Ba3Ir4In4 (I-43m) by DFT (r2SCAN) -> color coordinate L* 71, redness (a*) 9, b* (CIELAB color) 2, chroma in the CIE L*a*b* colour space 9
Pb2IrBr8 (P-1) by hybrid DFT (HSE06) -> computed E_g^dir 0.74 eV
Co3(PO4)2·H2O (P21/c) by r²SCAN+U -> effective electron mass in the b direction 27 m0
La4CoIn12 (Im-3m) by DFT (r2SCAN) -> La 5d partial density of states at the Fermi level per eV per La atom 0.44, La 4f partial density of states at the Fermi level per eV per La atom 0.10, Co 3d partial density of states at the Fermi level per eV per Co atom 1.27, In 5s partial density of states at the Fermi level per eV per In atom 0.062, In 5p partial density of states at the Fermi level per eV per In atom 0.21
Ti₃Pd₁₂Zn (P4/mmm, tetragonal) by DFT (r2SCAN) -> Drude plasma frequency 2.98 eV, rms band velocity at the Fermi level 3.25 ×10⁵ m/s, λ × ρ_0 21.2 ×10⁻¹⁶ Ω m², smallest principal plasma frequency 2.07 eV, largest intraband plasma frequency 3.35 eV, electrical resistivity times electron mean free path (ρ·λ) for transport along the best axis 17.9 ×10⁻¹⁶ Ω m²
AgAu₂Sn₄ (C2/m, monoclinic) by DFT (r2SCAN) -> Ag 4d partial density of states at the Fermi level per eV per Ag atom 0.060, Au 5d partial density of states at the Fermi level per eV per Au atom 0.075, Sn 5s partial density of states at the Fermi level per eV per Sn atom 0.066, Sn 5p partial density of states at the Fermi level per eV per Sn atom 0.43
Ba₂CoMnAl₂F₁₄ (C2/c, monoclinic) by r²SCAN+U -> aluminum electric field gradient (V_zz) -0.81 ×10²¹ V/m², quadrupole asymmetry parameter for aluminum 0.24, Al NQCC (absolute value) 2.87 MHz, highest Al NQR frequency 0.852 MHz
Ba₂CrTaO₆ (Fm-3m, cubic) by r²SCAN+U -> oxygen electric field gradient (V_zz) 4.34 ×10²¹ V/m², quadrupole asymmetry parameter for oxygen 0.01, O NQCC (absolute value) 2.69 MHz, highest O NQR frequency 0.806 MHz
WCrP2 (Imm2) by DFT (r2SCAN) -> atomic volume 13.8 A^3/atom
Ca₂Cu₄SnSb₃ (P-4m2, tetragonal) by DFT (r2SCAN) -> ρλ figure of merit along the worst transport axis 73.5 ×10⁻¹⁶ Ω m²
Sr₂NiPd₄Sn₃ (P-4m2, tetragonal), Mössbauer signal from 119Sn nuclei by DFT (r2SCAN) -> mean isomer shift δ with respect to CaSnO₃ or SnO₂ 1.83 mm/s
C2H8N10O2 (P21/c) by r²SCAN+rVV10 -> E above hull 330 meV atom⁻¹, cohesive energy per atom 4.09 eV atom⁻¹, density ρ 1.86 g/cm3
Nd3Ni13B2 (P6/mmm) by DFT (r2SCAN) -> mean interband ε″ (800–2500 nm) 53
LaGaSe₂ (Cm, monoclinic) by r²SCAN+rVV10 -> m_e* along a 0.36 m0, effective electron mass in the b direction 0.54 m0, effective electron mass along c* 2.4 m0
BaCaBi (I4/mmm) by r²SCAN+rVV10 -> atomic volume 38.9 A^3/atom
LaAl (Pbcm, orthorhombic) by DFT (r2SCAN) -> intensity reflection coefficient at 450 nm 62 %, intensity reflection coefficient at 550 nm 62 %, intensity reflection coefficient at 633 nm 61 %, intensity reflection coefficient at 650 nm 61 %
PdAlTe₄ (C2/m, monoclinic) by r²SCAN+rVV10 -> ratio of absorption cross-section to particle volume for a small sphere suspended in water at wavelengths of 400 to 700 nm 24 μm²/μm³, ratio of absorption cross-section to particle volume for a small sphere suspended in water at wavelengths of 700 to 1350 nm 4.0 μm²/μm³
Ag₅AuZn₄ (C2/m, monoclinic) by DFT (r2SCAN) -> ρλ figure of merit along the worst transport axis 16.2 ×10⁻¹⁶ Ω m²
MgHf12In3 (P4/mmm) by DFT (r2SCAN) -> Drude plasma frequency 2.60 eV, rms band velocity at the Fermi level 2.62 ×10⁵ m/s, λ × ρ_0 20.8 ×10⁻¹⁶ Ω m², smallest principal plasma frequency 2.50 eV, largest intraband plasma frequency 2.79 eV, electrical resistivity times electron mean free path (ρ·λ) for transport along the best axis 19.4 ×10⁻¹⁶ Ω m²
YPt₃Sn (I4mm, tetragonal) by DFT (r2SCAN) -> average volume of yttrium atoms by Bader partitioning 15.3 Å3, average volume of platinum atoms by Bader partitioning 21.6 Å3, average volume of tin atoms by Bader partitioning 20.8 Å3
AgSbF₆ (P4₂/mcm, tetragonal) by DFT (r2SCAN) -> average volume of silver atoms by Bader partitioning 20.1 Å3, average volume of antimony atoms by Bader partitioning 8.2 Å3, average volume of fluorine atoms by Bader partitioning 14.7 Å3
WRhP₂ (P6₃/mmc, hexagonal) by DFT (r2SCAN) -> intensity reflection coefficient at 450 nm 51 %, intensity reflection coefficient at 550 nm 46 %, intensity reflection coefficient at 633 nm 48 %, intensity reflection coefficient at 650 nm 48 %
La₃YRu₂ (C2/m, monoclinic) by DFT (r2SCAN) -> Ru 4d orbital occupancy per atom 7.4, barycentre of the filled part of the Ru 4d band referenced to the Fermi energy -1.92 eV
Fe₅Pd₂Pt₅ (C2/m, monoclinic) by DFT (r2SCAN) -> N(E_F) with SOC 0.59 per eV per atom